DFT results

InAgAu₃ (11-20) surface (P3m1), 4.6 Å film by PBE => WF 4.7 eV
Nb₄VTaN₆ (P-62m) by r²SCAN => V/N 10 A^3/atom
NbCs₂F₆ (P-3m1) by LAK (remark: doubtful) => N(E) within ~0.4 eV of E_F 0.582 states/eV per atom
SiO2, (0001) film, about 9 Å thick by PBE0@PBE => theoretical E_g 6.3 eV
C15 Cr₂Nb (Fd-3m), substitutional Ti impurity at the Cr site, 1 in 16 by LDA (remark: doubtful: it includes the strain energy of another functional's geometry) => ΔE_sub -0.2 eV
In4P3As (Cm) by r²SCAN => shortest interatomic contact 2.552 Å
rhodium metal (Rh) (P6₃/mmc), neutral monovacancy (site 2 of 2), 36-atom cell, from the pure elements by MEAM (force field) => E_f 2.7 eV
AuCoGeSi (Pmn2₁) by MACE-MPA-0 (machine-learned potential) => modulus of rigidity (Hill average) 29.68 GPa, VRH-averaged elastic modulus E 82.32 GPa